Calculated properties

a free-standing (-111) film of 6 cation layers cut from monoclinic (P21/c) HfO2 (with 2 H2O taken up on each face, doped with 1 Al for Hf and 1 interstitial H per 44 Å² cell, dopants in the outermost cation layer) was studied in r²SCAN+rVV10 (remark: not checked against measurements), where its mean Al ECoN equals 4.8, its average Al–ligand distance in the first coordination shell equals 1.871 Å, its mean net atomic charge of Al from Bader analysis equals 2.50 e, its shortest Al–H distance equals 3.05 Å and its average change in bond vectors far from the dopants equals 0.00 Å.